First-principles data

According to LAK on r2SCAN geometries, an O atom (bonded to 3 In and 1 Zn; 3.42 Å from the defect) at an O vacancy (charge 0; the missing O was bonded to 4 In; nearest metals In at 1.4 Å, In at 2.0 Å, In at 2.4 Å, In at 2.8 Å and Zn at 3.7 Å) in amorphous In-Zn-O with In:Zn = 2:1 (remark: such values missed their lab check; a learned potential made the glass) has a C_Q(¹⁷O) of -2.16 MHz.